{"compound": "orthorhombic La-Pd-Zn-Al compound LaPdZn2Al", "space_group": "Imm2", "method": "HSEsol", "remark": "without LO-TO splitting", "maximum zone-center phonon frequency (no LO-TO splitting) [cm^-1]": 275}